Al₂IrTa [I4̄m2], +2.4% uniaxial strain along [110], other dimensions held
functional: revTPSS
remark: doubtful: it includes the strain energy of another functional's geometry
strain energy per atom: 8.372 meV per atom

Ag₆AuPd [P4/mmm], -1% uniaxial strain along [001]
functional: EAM (force field)
strain energy per atom: 0.282 meV per atom
uniaxial stress (+ tensile, − compressive): -0.544 GPa

K2NiF4-type dibarium stannate, -1.5% biaxial strain in the (110) plane
functional: DFT (PBEsol)
strain energy per atom: 5.541 meV per atom
average in-plane stress (tensile positive): -3.514 GPa

ordered Sn₀.₂Si₀.₈C [P3m1], -2% uniaxial strain along [0001]
functional: DFT (PBEsol)
strain energy per atom: 6.941 meV per atom
uniaxial stress (+ tensile, − compressive): -9.709 GPa

tetrataenite (FeNi), +1% uniaxial strain along [100]
functional: EAM (force field)
strain energy per atom: 0.695 meV per atom
uniaxial stress (+ tensile, − compressive): 2.087 GPa

ScYN₂ [P4/mmm], +2% uniaxial strain along [110]
functional: DFT (PBEsol)
strain energy per atom: 4.833 meV per atom
uniaxial stress (+ tensile, − compressive): 5.951 GPa

ordered In₀.₇₅Ga₀.₂₅P₀.₅As₀.₅ [Cm], +0.5% uniaxial strain along [010]
functional: r2SCAN meta-GGA
strain energy per atom: 0.177 meV per atom
uniaxial stress (+ tensile, − compressive): 0.465 GPa

LiC [Immm], +2.4% biaxial strain in the (001) plane
functional: DFT (PBEsol)
strain energy per atom: 4.611 meV per atom
average in-plane stress (tensile positive): 2.833 GPa

niningerite (magnesium monosulfide), -1.5% biaxial strain in the (001) plane
functional: MACE-MPA-0 (machine-learned potential)
strain energy per atom: 3.908 meV per atom
average in-plane stress (tensile positive): -2.469 GPa

ordered W₀.₂₅Mo₀.₇₅STe [P3m1], -1.5% uniaxial strain along [11-20]
functional: rev-vdW-DF2
strain energy per atom: 2.725 meV per atom
uniaxial stress (+ tensile, − compressive): -2.611 GPa

PbSnO₃ (lead metastannate) [I4/m], -1% biaxial strain in the (001) plane
functional: SevenNet-l3i5 (machine-learned potential)
strain energy per atom: 0.603 meV per atom
average in-plane stress (tensile positive): -0.546 GPa

ordered Sc₀.₅Ga₀.₅N [R3̄m], -0.5% biaxial strain in the (0001) plane
functional: DFT (PBE)
strain energy per atom: 0.878 meV per atom
average in-plane stress (tensile positive): -2.459 GPa

Pt [Fm-3m], -1.5% biaxial strain in the (001) plane, other dimensions held
functional: GFN1-xTB (tight binding)
strain energy per atom: 8.517 meV per atom
average in-plane stress (tensile positive): -6.384 GPa

SrRuO₃ (monostrontium ruthenate) [Pnma], +1.5% shear strain between [010] and [001]
functional: MACE-MPA-0 (machine-learned potential)
strain energy per atom: 0.497 meV per atom
τ_shear: 0.847 GPa

cubic SrTiO3 [Pm-3m], +0.8% biaxial strain in the (001) plane
functional: DFT-LDA
strain energy per atom: 1.739 meV per atom
average in-plane stress (tensile positive): 3.299 GPa

zinc-blende ZnS [F-43m], +4.5% shear strain between [110] and [001]
functional: MACE-MPA-0 (machine-learned potential)
strain energy per atom: 5.998 meV per atom
τ_shear: 2.118 GPa

In2SSe2 [P-3m1], -2% biaxial strain in the (0001) plane
functional: r2SCAN+D3(BJ)
strain energy per atom: 8.617 meV per atom
average in-plane stress (tensile positive): -2.832 GPa

Na2TeO3 [Pma2], +1.5% uniaxial strain along [100], other dimensions held
functional: RPBE
remark: doubtful: it includes the strain energy of another functional's geometry
strain energy per atom: -6.357 meV per atom

gamma-iron(II) orthosilicate, -3% biaxial strain in the (001) plane
functional: DFT (PBE)
remark: doubtful
strain energy per atom: 19.75 meV per atom

C [Fd-3m], +1.2% biaxial strain in the (001) plane
functional: SCC-DFTB (tight binding)
strain energy per atom: 6.370 meV per atom
average in-plane stress (tensile positive): 14.78 GPa

Ca2Mg4AsBi3 [Cm], +2.4% uniaxial strain along [001]
functional: MACE-MPA-0 (machine-learned potential)
strain energy per atom: 2.661 meV per atom
uniaxial stress (+ tensile, − compressive): 1.240 GPa

Al₂Ti [Cmmm], +1.5% biaxial strain in the (001) plane, other dimensions held
functional: PET-OMat-S (machine-learned potential)
strain energy per atom: 5.361 meV per atom
average in-plane stress (tensile positive): 3.424 GPa

Sn₂CGe [P6₃mc], -1% biaxial strain in the (0001) plane
functional: MACE-MPA-0 (machine-learned potential)
strain energy per atom: 1.308 meV per atom
average in-plane stress (tensile positive): -0.944 GPa

rutile titanium(IV) oxide [P4₂/mnm], -3% biaxial strain in the (110) plane
functional: Buckingham (force field)
strain energy per atom: 36.77 meV per atom
average in-plane stress (tensile positive): -20.79 GPa